Computed values

Within MACE-MPA-0 (machine-learned potential), Mg2TiGeSe6 in R3 is found to have an enthalpy of formation of -0.78 eV/atom. Within DFT-PBE, W2S3Se in P3m1 (remark: doubtful: it includes the strain energy of another functional's geometry) is found to have an enthalpy of formation of -0.79 eV/atom. TiVO4 in Cm was studied in DFT-PBE, where its enthalpy of formation equals -2.70 eV/atom. ZrWFe2Si2 in Pm was studied in DFT-PBE, where its enthalpy of formation equals -0.49 eV/atom. Within DFT (LDA), a sheet of In6WSSe4 (remark: doubtful: it includes the strain energy of another functional's geometry) is found to have an enthalpy of formation of -0.06 eV/atom. Within DFT (LDA), VMoSTe3 in P3m1 (remark: doubtful: it includes the strain energy of another functional's geometry) is found to have an enthalpy of formation of -0.39 eV/atom. lanthanum pyrosilicate (La2Si2O7) in P21/m was studied in r2SCAN+D3(BJ), where its enthalpy of formation equals -3.50 eV/atom. Within r2SCAN+rVV10, VRe4 in Fmmm (remark: doubtful: it includes the strain energy of another functional's geometry) is found to have an enthalpy of formation of 0.03 eV/atom.